Simulation summary

- free-standing graphene membrane with a 21.8° 5-7 tilt grain boundary and one Si atom: rev-vdW-DF2 on r2SCAN+rVV10 geometries (remark: r2SCAN+rVV10 missed the one such barrier measured; bonds of the sheet break open; partly strain, at r2SCAN+rVV10's lattice constant) energy of the penetration transition state with respect to the isolated atom 2.13 eV, relative energy of the penetration transition state, pristine-sheet adatom reference 2.81 eV
- one F atom on suspended 1H-MoS$_2$ monolayer with a closest-spaced top–bottom pair of S vacancies: rev-vdW-DF2 on r2SCAN+rVV10 geometries (remark: r2SCAN+rVV10 missed the one such barrier measured; bonds of the sheet break open; partly strain, at r2SCAN+rVV10's lattice constant) energy of the penetration transition state with respect to the isolated atom -2.28 eV, permeation transition-state energy relative to ½ F$_2$ -1.10 eV, relative energy of the penetration transition state, pristine-sheet adatom reference -0.55 eV
- one Br atom on suspended monolayer h-BN with a tetravacancy from removing one N and its three nearest neighbours, its 6 edge atoms each passivated by one H: rev-vdW-DF2 on r2SCAN+rVV10 geometries (remark: r2SCAN+rVV10 missed the one such barrier measured; partly strain, at r2SCAN+rVV10's lattice constant) energy of the penetration transition state with respect to the isolated atom 0.92 eV, permeation transition-state energy relative to ½ Br$_2$ 2.16 eV, relative energy of the penetration transition state, pristine-sheet adatom reference 1.51 eV
- one Cl atom on free-standing graphene with one O_4V_2 centre (a divacancy whose 4 rim atoms are O): r2SCAN+rVV10 (remark: r2SCAN+rVV10 missed the one such barrier measured; bonds of the sheet break open) energy of the penetration transition state with respect to the isolated atom 0.98 eV, permeation transition-state energy relative to ½ Cl$_2$ 2.27 eV, relative energy of the penetration transition state, pristine-sheet adatom reference 1.87 eV
- one Si atom on suspended 1H-WSe$_2$ monolayer with a closest-spaced top–bottom pair of Se vacancies: HSE06-D3(BJ) on r2SCAN+rVV10 geometries (remark: r2SCAN+rVV10 missed the one such barrier measured; bonds of the sheet break open; partly strain, at r2SCAN+rVV10's lattice constant) energy of the penetration transition state with respect to the isolated atom -3.06 eV, relative energy of the penetration transition state, pristine-sheet adatom reference -1.68 eV
- one Ca atom on free-standing monolayer 1T-SnS2 with one S vacancy in the upper face: rev-vdW-DF2 on r2SCAN+rVV10 geometries (remark: the same calculation in r2SCAN+rVV10 missed its lab check) transition-state energy relative to the isolated atom, for passage through the sheet -3.05 eV, energy at the through-sheet saddle point with respect to an adatom on the defect-free sheet 0.85 eV